Simulation summary

Task: estimate the DD-r2SCAN result for a substitutional Pd atom in cubic diamond (C) (spin-polarized, total moment 0 μB at charge state +2 and 1 μB at charge state +1) (remark: such values missed their lab check).
Answer: lattice relaxation energy in charge state +2, starting from the relaxed structure of charge state +1 0.28 eV, Huang–Rhys factor on the q = +2 potential energy surface, starting from the q = +1 structure 7.6, accepting-mode phonon energy ħΩ for charge state +2, along the +2/+1 configuration coordinate 37 meV, lattice relaxation energy in charge state +1, starting from the relaxed structure of charge state +2 0.28 eV, Huang–Rhys factor on the q = +1 potential energy surface, starting from the q = +2 structure 7.6 and accepting-mode phonon energy ħΩ for charge state +1, along the +2/+1 configuration coordinate 37 meV

Q: What does RPBE on rescaled r2SCAN geometries give for P at a vacancy trap on the Ti sublattice of Ti<sub>2</sub>AlC (space group P6<sub>3</sub>/mmc) (5 Ti and 7 Al neighbouring P, after migration of one Al from its own sublattice to that of Ti) (remark: not checked against measurements; the lone vacancy reconstructs, with one Al atom moved from its own site to a site of Ti)?
A: The ZPE-uncorrected E<sub>bind</sub>(P_i–vacancy) with attraction taken as positive is 2.70 eV and the P–vacancy binding energy (relative to interstitial P, positive for attraction, with r2SCAN ZPE correction) is 2.73 eV.

Task: estimate the DFT-HSE06 result for an O vacancy in amorphous In-Si-Zn oxide (In:Si:Zn = 3:1:2) (mean over 3 sites with 3 In around the O site) (remark: a learned potential made the glass; not checked against measurements).
Answer: minimum one-hop energy barrier for vacancy migration, charge +2 1.04 eV

Task: estimate the DD-PBE0 on HSE06 geometries result for a Mg-for-Hf substitution neighboring a Ti-for-Hf substitution in HfO<sub>2</sub> (space group Pca2<sub>1</sub>) (charge -1, spin 1/2, about C1 symmetry, nucleus: O with 2 Hf at 2.00 to 2.08 Å and 1 Mg at 2.14 Å, 2.66 Å from the atom with the most spin) (remark: this charge is never the stable one; the electron may be partly the host's own).
Answer: isotropic ¹⁷O HFCC -6.99 MHz, anisotropic ¹⁷O hyperfine coupling constant b (A∥ = a + 2b) -7.84 MHz, ¹⁷O quadrupolar coupling constant C<sub>Q</sub> -1.14 MHz and Voronoi atomic spin population ρ 0.044 electrons

Q: What does r2SCAN+rVV10 give for the Sn_n cluster (n = 2) on silylated α-cristobalite SiO<sub>2</sub>(101) (OSiMe3 coverage 2.4 nm⁻², OH coverage 2.4 nm⁻²) (lowest-lying isomer found, unreacted with the support) (remark: this method missed its lab check; an atom lies within the surface; may include a change of the surface itself; includes the cost of raising sunken adatoms to the surface)?
A: The average adatom–adatom binding energy per atom of the cluster, isolated-adatom reference (positive = attractive) is 0.88 eV and the dissociation energy for loss of one atom as an isolated adatom is 1.76 eV.

Task: estimate the rev-vdW-DF2 result for the band of the skeletal bend at CH bonded to two C and Ru (mixed with the antisymmetric Ru-C stretch of CH bonded to two C and Ru; the lower in wavenumber of 2 such; 2 modes per cell) at the reacting site after the step N-H* + RuCp2 → N-Ru(C5H5)* + CpH on (0001) surface of β-Si<sub>3</sub>N<sub>4</sub> bearing 6.0 NH<sub>2</sub> and 6.0 NH per square nanometer (cell area 1.5 nm²) (remark: not checked against measurements; the product may have lower forms).
Answer: IR intensity per cell with the field normal to the surface 1.1 km/mol

Q: What does r2SCAN+rVV10 give for a lone H ad-atom on W(211) (remark: this method missed its lab check on barriers; the slab's magnetism may be an artefact)?
A: The adatom migration barrier for hopping in the most favorable direction is 0.743 eV and the hopping barrier in the direction with the second-lowest diffusion barrier is 0.859 eV.

Q: What does RPBE//r2SCAN+rVV10 give for the ligand transfer F* + SiCl2(CH3)2 → Cl* + SiFCl(CH3)2, which hands Cl to a top Hf atom (originally bonded to 6 F) on amorphous HfF4 (1.39 nm² cell) (remark: r2SCAN+rVV10 missed its lab check on barriers; a more strongly bound state lies off this path; one site of one small amorphous model)?
A: The overall energy barrier, desorption included (largest energy rise from any state to any later state) is 0.95 eV.

Q: What does HSE06 on r2SCAN geometries give for an O atom (bonded to 2 In and 2 Zn; 3.97 Å from the defect) at an O vacancy (charge +2; the missing O was bonded to 3 In and 1 Zn; nearest metals Zn at 2.1 Å, In at 2.5 Å, In at 2.6 Å, In at 2.8 Å and Zn at 3.1 Å) in amorphous In-Ga-Zn oxide (In:Ga:Zn = 5:1:3) (remark: such values missed their lab check; a learned potential made the glass; includes a lasting rearrangement of the glass)?
A: The ¹⁷O quadrupolar coupling constant C_Q is -1.50 MHz.

Q: What does binary-encounter-Bethe (BEB) theory on G0W0 levels//ωB97X-D3(BJ) give for gaseous WCl5(OMe2) (name: pentachloro(dimethyl ether)tungsten) (remark: not checked against measurements)?
A: The electron-impact ionisation rate coefficient for Maxwellian electrons at kT = 2 eV is 7.3e-16 m³/s, the electron-impact ionisation rate coefficient for Maxwellian electrons at kT = 3 eV is 6.3e-15 m³/s, the electron-impact ionisation rate coefficient for Maxwellian electrons at kT = 5 eV is 4.2e-14 m³/s and the electron-impact ionisation rate coefficient for Maxwellian electrons at kT = 10 eV is 2.2e-13 m³/s.

Q: What does DFT-HSE06 give for a Si vacancy with added H near the interface of pseudomorphic Si0.75Ge0.25 on Si(001) (located in Si<sub>0.75</sub>Ge<sub>0.25</sub>, interface 1 at a distance of 3.4 Å) (remark: one site in one model; not checked against measurements)?
A: The binding energy E<sub>b</sub> referenced to an isolated H atom, positive for a bound state, with the defect charge unchanged at +1 is 3.08 eV, the binding energy E<sub>b</sub> referenced to an isolated H atom, positive for a bound state, with the defect charge unchanged at -2 is 2.09 eV, the hydrogen binding energy referenced to the isolated atom (Fermi energy at the center of the Si<sub>0.75</sub>Ge<sub>0.25</sub> bandgap, positive if favorable) is 2.87 eV and the energy gain on capture of a neutral H atom from vacuum (Fermi level at the Si<sub>0.75</sub>Ge<sub>0.25</sub> conduction-band minimum, positive if exothermic) is 2.41 eV.

Q: What does r2SCAN ΔSCF on HSE06 geometries give for an N atom (bonded to 2 Si at 1.72 to 1.77 Å and 1 Ga at 1.96 Å; 0.0 Å from the defect's centre; 1.3 Å into the amorphous Si3N4 from the interface at the metal face (0001) of Al0.25Ga0.75N) at an N dangling bond (backed by two Si and one Ga) (charge -1; 1.3 Å into the amorphous Si3N4 from the interface at the metal face (0001) of Al0.25Ga0.75N) in a stack of Si<sub>3</sub>N<sub>4</sub>/Al<sub>0.25</sub>Ga<sub>0.75</sub>N (polar faces) (remark: atoms' shifts narrowly missed their lab check; one small model of the interface)?
A: The change in the same atom's N 1s binding energy on introducing the defect is -2.09 eV.

Q: What does PBE0-D3(BJ)/SMD//B3LYP-D4 give for the aqueous reaction H3PO4 + Sc(OH)2(OScF2(H2O))(H2O) → ScF2(OP(O)(OH)2)(H2O) + Sc(OH)3(H2O) (undissociated molecules at 1 mol/L in pure water, no explicit solvent) (remark: checked against only a few measurements)?
A: The reaction Gibbs energy Δ<sub>r</sub>G at 25 °C is -7.7 kJ mol⁻¹.

Q: What does rev-vdW-DF2 give for C<sub>2</sub>H<sub>4</sub>* → CH<sub>2</sub>CH* + H* on Si/Ti-terminated Ti<sub>5</sub>Si<sub>3</sub>(0001) (remark: this method missed its lab check; the program warned about an electronic state)?
A: The activation barrier relative to the adsorbed reactant is 0.73 eV and the transition-state energy relative to the gas-phase reactant is -1.22 eV.

Task: estimate the r2SCAN+rVV10 result for the band of the O-H stretch of weakly hydrogen-bonded OH bonded to Si (one mode per cell) at the reacting site after the step O-H* + MoO2Cl2 → O-MoO2Cl* + HCl on OH-terminated Si(111) (one OH per surface Si atom) (cell area 1.2 nm²) (remark: not checked against measurements; an idealized termination; the product may have lower forms).
Answer: IR intensity per cell with the field normal to the surface 23 km/mol

Task: estimate the optB88-vdW on rev-vdW-DF2 geometries result for an ordered monolayer of the phosphonic acid C8H19O3P (R-PO(OH)2 → RPO3H* + ½ H2, R = octyl) on bare TiC(100) surface (3.57 molecules/nm², 1 per cell) (remark: not checked against measurements; noisy by about 0.05 eV).
Answer: substrate workfunction (WF) before SAM deposition 4.71 eV

Task: estimate the r2SCAN+rVV10 result for a regular As-As bond near the interface of Al2O3 on As-terminated GaAs(001) (1.0 Å into the GaAs from interface 1, the upper As-terminated (001) face of GaAs against Al2O3, total charge 0, reaction: among the atoms of As-As + HF, a step that breaks As-H and forms As-H) (remark: one path at one site in one model; not checked against measurements).
Answer: energy of reaction (final minus initial state) 0.59 eV

Task: estimate the PBE0-D3(BJ)//ωB97X-D3(BJ) result for the product complex of the gas-phase ligand exchange MoO2(acac)2 + SiH2I2 → MoO2(acac)I + SiH2IOC(CH3)(CHC(CH3)(O)) (singlet; acac: acetylacetonate) (remark: not checked against measurements).
Answer: enthalpy at 298 K with respect to the infinitely separated reactants -48.0 kJ mol⁻¹

Q: What does PBE0-D3(BJ)//ωB97X-D3(BJ) give for the product complex of the gas-phase silylation Co(CH2CHCH2)(CO)3 + SiHCl3 → Co(SiCl3)(CO)3 + CH3CHCH2 (singlet) (remark: not checked against measurements)?
A: The enthalpy at 298 K with respect to the infinitely separated reactants is -92.1 kJ mol⁻¹.

Q: What does DFT (LDA) give for ZrO<sub>2</sub> in the antipolar Pbca structure, dual-substituted on the cation sublattice with 6.25% Y and 3.12% Mo (fully relaxed, single Zr<sub>29</sub>Y<sub>2</sub>MoO<sub>64</sub> SQS) (remark: not checked against measurements)?
A: The energy difference from the polar Pca2_1 phase, E − E(Pca2_1) is -13.4 meV per formula unit.

Task: estimate the DFT-r2SCAN result for Pd on Sn's site in rutile SnO2 (space group P42/mnm) (in its lowest form at each charge) (remark: the supercell may bias an open shell's anisotropy; not checked against measurements).
Answer: lowest principal elastic dipole moment at charge -1 and E<sub>F</sub> = E<sub>v</sub> (positive sign: defect expands the lattice) -1.3 eV, elastic dipole tensor, middle principal component, q = -1, E<sub>F</sub> at VBM, positive if the defect expands the lattice -1.0 eV and elastic dipole tensor, max. principal value (q = -1, E<sub>F</sub> at VBM, > 0 for expansion) 5.4 eV

Q: What does DFT-r2SCAN give for a substitutional As atom neighboring a substitutional N atom in Ge (ground-state configuration in each charge state)?
A: The defect relaxation volume for q = 0 is -18.4 Å3, the formation energy sensitivity to equibiaxial tensile strain in the (001) plane for the defect with charge 0, ∂E<sub>form</sub>/∂ε is 107 meV/%, the strain derivative of the defect formation energy for uniaxial stress along [110] (tensile strain positive), charge state 0, minimum over defect orientations is -17 meV/% and the maximum ∂E<sub>form</sub>/∂ε over orientations, uniaxial tension along [110] with lateral relaxation, charge state 0 is 123 meV/%.

Q: What does ωB97M-V/SMD//B3LYP-D4 give for the oxidation of the Ge-Ge bond in the GeH<sub>2</sub>(GeH<sub>3</sub>)-GeH<sub>3</sub> cluster (a model for germanium) by H<sub>2</sub>O<sub>2</sub> in the presence of HF in aqueous medium (+3 explicit H2O, [preassociated etchant] = 1 M, one-step oxidation) (remark: this method missed its lab check; the change with temperature is unreliable; B3LYP-D4 and ωB97M-V disagree, so the saddle may be misplaced; probably too high, as this functional overestimates saddles with a long O-O bond; ωB97M-V's barriers for Ge and SiGe are far above those from measured etch rates)?
A: The decadic logarithm of the Eyring–Polanyi rate per bond in s⁻¹ at 80 °C with the pre-formed etchant complex at 1 mol dm⁻³ is -13.0.

Task: estimate the PBEsol on HSE06 geometries result for a C-for-O substitution neighboring a La-for-Zr substitution in HfZrO<sub>4</sub> (space group Pc) (polar orthorhombic phase, Hf and Zr in alternate (001) planes, charge 0, spin 1/2, on the O site with 1 Hf and 2 Zr at a mean 2.11 Å, about C1 symmetry, nucleus: O with 1 C at 1.44 Å, 2 Hf at 2.28 to 2.37 Å and 2 Zr at 2.37 to 2.38 Å, 1.44 Å from the atom with the most spin).
Answer: isotropic ¹⁷O HFCC -3.62 MHz, anisotropic ¹⁷O hyperfine coupling constant b (A∥ = a + 2b) -15.0 MHz, ¹⁷O quadrupolar coupling constant C<sub>Q</sub> -6.38 MHz and Voronoi atomic spin population ρ 0.096 electrons

Q: What does DFT-HSE06 give for a Si vacancy near the interface of SiO2 on Si0.5Ge0.5(001) strained to Si (0.9 Å into the Si0.5Ge0.5 from interface 1, at a site bonded to 1 Ge + 2 O + 1 Si, Fermi level at the VBM of Si0.5Ge0.5, against Si) (remark: one site in one model; not checked against measurements)?
A: The formation energy (q = -2) is 3.20 eV.

Q: What does DFT-r2SCAN give for I at a vacancy trap on the Al sublattice of OsAl (space group Pm-3m) (I coordinated by 8 Os and 6 Al)?
A: The energy quantum of the softest of the three localised iodine vibrations with the host held fixed is 24 meV, the second-lowest of the three local vibrational mode energies of I (host atoms fixed) is 24 meV and the vibrational quantum hν of I in a rigid host (stiffest of three modes) is 24 meV.

Q: What does DFT-r2SCAN give for an extra Sc atom in amorphous La2O3 (charge +3, mean over cells) (remark: not checked against measurements; a learned potential made the glass; a saddle is unconfirmed; a lower path may be missing; the glass settles at the lowest site, which raises the barrier)?
A: The migration energy barrier to a distance of 10 Å, referenced to the lowest site is 8.69 eV.

Q: What does r2SCAN + one-dimensional multiphonon theory with HSE06 coupling give for an Al-for-Ga substitution neighboring a vacancy on the Zn sublattice in InGaZnO<sub>4</sub> (space group P2/m) (ordered-cation model, N↑ − N↓ equivalent to 1 μB at q = -1 and 0 μB at q = -2) (remark: one charge is never the lowest (negative U); from an extrapolated curve; near or past the s-wave limit, so it only shows fast capture; such values missed their lab check badly, and real capture can be far faster)?
A: The hole capture cross section by direct multiphonon emission at 300 K for the defect in charge state -2 is 3.7e-14 cm².

Q: What does optB88-vdW//rev-vdW-DF2 give for *Al(CH<sub>2</sub>CHCH<sub>2</sub>)I<sub>2</sub> → *Al(CH<sub>2</sub>CHCH<sub>2</sub>)I + *I on Ni<sub>2</sub>Al<sub>3</sub>(10-11) (Al-terminated) (remark: the same calculation in rev-vdW-DF2 missed its lab check)?
A: The activation barrier relative to the adsorbed reactant is 0.41 eV and the transition-state energy relative to the gas-phase reactant is -2.95 eV.

Task: estimate the harmonic transition-state theory on r2SCAN+rVV10//rev-vdW-DF2 result for the reaction Ni(tmeda)Cl2* → NiCl2* + tmeda* on Al/Ni-terminated NiAl(110) precovered with 7.3 CH3 per nm² (1.64 nm² cell, tmeda: tetramethylethylenediamine) (remark: the same calculation in rev-vdW-DF2 missed its lab check on clean surfaces' barriers; DFT didn't follow the whole path; may be too fast, as any rise to the separated fragments isn't counted; may be bound too weakly, as this method favours another spin).
Answer: log10 k<sub>f</sub>(200 °C) in s⁻¹ 6.3, log10 k<sub>f</sub>(300 °C) in s⁻¹ 7.5 and log10 k<sub>f</sub>(400 °C) in s⁻¹ 8.3

Task: estimate the r2SCAN on r2SCAN+rVV10 geometries result for the adsorbed product of the step OH* + N2H4 → NHNH2* + H2O on hydroxylated wurtzite ZnO(0001) with a bridging OH density of 5.6 × 10¹⁴ cm⁻² (adsorbate coverage of 0.92 per nm²) (remark: the slab has an unscreened polarization field; the product may have lower forms).
Answer: change in vacuum level on adsorption (after minus before) 0.30 eV

Q: What does collision-limit rate theory on ωB97M-V//ωB97X-D3(BJ) give for the gas-phase protolysis Cu(hfac)(vtms) + CH3OH → Cu(CH3O)(vtms) + Hhfac (Hhfac: hexafluoroacetylacetone (enol), hfac: hexafluoroacetylacetonate, vtms: vinyltrimethylsilane, SiC5H12) (remark: this method missed its lab check on rates; no saddle was found, and the real rate may be far lower)?
A: The log10 of the upper-bound bimolecular rate constant in cm³/(molecule·s) at 100 °C (high-pressure limit) is -27.7, the log10 of the upper-bound bimolecular rate constant in cm³/(molecule·s) at 200 °C (high-pressure limit) is -23.4, the log10 of the upper-bound bimolecular rate constant in cm³/(molecule·s) at 300 °C (high-pressure limit) is -20.7 and the log10 of the upper-bound bimolecular rate constant in cm³/(molecule·s) at 400 °C (high-pressure limit) is -18.7.